a-InGaZnO4 (cooling rate 270 K/ps), O atom (bonded to 2 In and 1 Zn at 1.88 to 2.10 Å), defect-free, melt-quenched sample 8 | HSE06 on r2SCAN geometries (remark: such values missed their lab check; a learned potential made the glass) | ¹⁷O NMR quadrupolar coupling parameter C_Q 4.61 MHz